DFT results

Formula & Symmetry & Method & Result & experimental value \\
\hline
AcPa9O20 & P-1 & r²SCAN & energy of formation -3.86 eV/atom & - \\
InGa2Sn & Pmmn, orthorhombic & r²SCAN & states at the Fermi level 0.44 per eV per atom & - \\
LaYAuGa & F-43m, cubic & r²SCAN & electrons per atom (filled shells, La 5d) 2.3; band centre from the Fermi level (filled shells, La 5d) -2.51 eV; electrons per atom (filled shells, La 4f) 0.2; band centre from the Fermi level (filled shells, La 4f) -1.70 eV; electrons per atom (filled shells, Y 4d) 1.8; band centre from the Fermi level (filled shells, Y 4d) -2.36 eV & - \\
YCuZn3 & Cmcm, orthorhombic & r²SCAN & mean Bader charge (Y) 1.73 e; mean Bader charge (Cu) -0.77 e; mean Bader charge (Zn) -0.32 e & - \\
RbAuH4 & C2/c, monoclinic & r²SCAN & elastic constant (C46) 3.6 GPa & - \\
CaYAgSe2S & Cmcm & r2SCAN shifted to the HSE06 gap & theoretical onset above band gap 0.48 eV; onset of direct absorption at 10 per μm 3.36 eV; direct absorption at 589 nm 0.00 per μm; efficiency of an ideal solar cell 0.5 μm thick by direct absorption 7.3 % & - \\
Nb6FeRu5 & C2/m, monoclinic & r²SCAN & resistivity times mean free path along worst axis 21.5 ×10⁻¹⁶ Ω m² & - \\
C12H12Cl3NO2 & P-1, triclinic & r2SCAN+rVV10 & field gradient Vzz (N) -8.40 ×10²¹ V/m²; field gradient's asymmetry (N) 0.15; quadrupole coupling size (N) 4.15 MHz; highest NQR line (N) 3.27 MHz & - \\
Nb2PtAu & Cmmm, orthorhombic & r²SCAN & reflectance (450 nm) 51 %; reflectance (550 nm) 58 %; reflectance (633 nm) 65 %; reflectance (650 nm) 65 % & - \\
NaAu2PSe4 & I222 & r2SCAN+rVV10 shifted to the HSE06 gap & refractive index at long wavelengths 2.66; electronic permittivity 7.06; refractive index at 589 nm 2.93; birefringence at long wavelengths 0.315; birefringence at 589 nm 0.397; onset of direct absorption at 1 per μm 2.32 eV & - \\
Ni2ScTaO6 & R3, rhombohedral & HSE06 & theoretical least direct gap 4.93 eV; theoretical band gap with spin-orbit coupling 4.66 eV & - \\
Y2Sc3Se6 & C2/m, monoclinic & r²SCAN & elastic constant (C44) 57.3 GPa; elastic constant (C55) 58.1 GPa; elastic constant (C66) 44.4 GPa; elastic constant (C15) -20.3 GPa; elastic constant (C25) 19.3 GPa; elastic constant (C35) -0.6 GPa & - \\
Zr4SiTe5 & C2/m & r2SCAN+rVV10 & states at Fermi level with spin-orbit coupling 0.45 per eV per atom & - \\
Bi4As2S3 & P-3m1 & HSE06 & theoretical least direct gap 1.09 eV; theoretical band gap with spin-orbit coupling 0.08 eV; theoretical least direct gap with spin-orbit coupling 0.28 eV & - \\
K2ZnSn2Se6 & P4/ncc, tetragonal & HSE06 & theoretical band gap 2.48 eV & K2ZnSn2Se6 (tetragonal): band gap 1.71 eV \\
KSr2IO6 & P21/c, monoclinic & r²SCAN & electron mass (along b) 0.60 m_e; electron mass (at 4° from a) 0.70 m_e; electron mass (at 4° from the normal to the ab plane) 0.75 m_e & - \\
RbCaYBr6 & P-31c, trigonal & r2SCAN+SOC & valence spin splitting 0.00 meV; valence spin splitting coefficient α 0.00 eV Å; conduction spin splitting 0.00 meV; conduction spin splitting coefficient α 0.00 eV Å & - \\
SrNi2AsP & I4mm, tetragonal & r²SCAN & states at the Fermi level per eV per atom of its element (Sr 4d) 0.38; states at the Fermi level per eV per atom of its element (Ni 3d) 0.73; states at the Fermi level per eV per atom of its element (As 4s) 0.033; states at the Fermi level per eV per atom of its element (As 4p) 0.50; states at the Fermi level per eV per atom of its element (P 3p) 0.49 & - \\
Rb7O2BrCl2 & Imm2, orthorhombic & r2SCAN+rVV10 & electrons per atom (filled shells, Cl 3p) 5.8; band centre from the valence band top (filled shells, Cl 3p) -3.98 eV & - \\
PuHCl3 & P-1, triclinic & r2SCAN+rVV10 & energy above hull 56 meV/atom; cohesive energy 3.95 eV/atom; density 5.03 g/cm³; formation energy with spin-orbit coupling -1.933 eV/atom & - \\
Ag2Te2O5 & Ima2 & r2SCAN+rVV10 & electrons per atom (filled shells, Ag 4d) 9.8; band centre from the valence band top (filled shells, Ag 4d) -2.35 eV; electrons per atom (filled shells, Te 5s) 1.4; band centre from the valence band top (filled shells, Te 5s) -9.04 eV; electrons per atom (filled shells, Te 5p) 1.9; band centre from the valence band top (filled shells, Te 5p) -5.17 eV & - \\
ZrVO4F & C2/m, monoclinic & r2SCAN shifted to the HSE06 gap & refractive index at long wavelengths 2.02; electronic permittivity 4.08; refractive index at 589 nm 2.08; birefringence at long wavelengths 0.143; birefringence at 589 nm 0.158; Abbe number 24 & - \\
La4AuAl3 & P4/mmm, tetragonal & r²SCAN & theoretical band gap 0.00 eV & - \\
AgScS2 & P3m1 & HSE06 & theoretical band gap 2.57 eV & - \\
ordered Au7In0.5Al0.5 & Amm2, orthorhombic & r²SCAN & electrons per atom (filled shells, Al 3p) 2.4; band centre from the Fermi level (filled shells, Al 3p) -4.64 eV & - \\
BaAlPbH & P3m1, trigonal & r2SCAN shifted to the HSE06 gap+SOC & refractive index at long wavelengths 3.95; electronic permittivity 15.6; refractive index at 589 nm 4.37; birefringence at long wavelengths 0.932; birefringence at 589 nm 0.501; onset of direct absorption at 1 per μm 0.61 eV & - \\
MgIr & Pm-3m, cubic & r²SCAN & colour CIELAB (L*) 78; colour CIELAB (a*) 11; colour CIELAB (b*) 3; colour CIELAB (C*) 12 & - \\
MnFeAs & P-62m, hexagonal & r²SCAN & states at the Fermi level per eV per atom of its element (Mn 3d) 0.25; states at the Fermi level per eV per atom of its element (Fe 3d) 0.67; states at the Fermi level per eV per atom of its element (As 4s) 0.022; states at the Fermi level per eV per atom of its element (As 4p) 0.17 & - \\
Sc2Ni3Ru & R-3m, rhombohedral & r²SCAN & unscreened plasma energy of free electrons 3.68 eV; least unscreened plasma energy over polarisations 3.56 eV; lowest plasmon 9.74 eV; plasmonic quality −ε1/ε2 at 633 nm 0.37; sunlight absorbed by an opaque piece 34 %; daylight through a 10 nm film 19 % & - \\
VCoIr2 & P4/mmm & r2SCAN+SOC & magnetic anisotropy constant 5.46 MJ/m³; magnetic anisotropy energy 1.8 meV per magnetic atom & - \\
Zr2Ni4AlSb & P-3m1 & r²SCAN & states at Fermi level with spin-orbit coupling 0.55 per eV per atom & - \\
K2SrZn2H8 & R-3m, rhombohedral & r²SCAN & mean Bader charge (K) 0.81 e; mean Bader charge (Sr) 1.58 e; mean Bader charge (Zn) 0.62 e; mean Bader charge (H) -0.55 e & - \\